Simulation summary

HSE06 on r2SCAN geometries run on amorphous InGaZnO4 (a-InGaZnO4), Ga atom (bonded to 4 O; 3.46 Å from the defect) at an O vacancy (charge 0; the missing O was bonded to 1 In and 3 Zn; nearest metals Zn at 1.7 Å, Zn at 1.9 Å, In at 2.0 Å, Zn at 2.5 Å and Ga at 3.5 Å) (remark: such values missed their lab check; a learned potential made the glass; it may ionize in a larger cell) finished: quadrupole interaction constant C_Q of the ⁷¹Ga nucleus = 20.5 MHz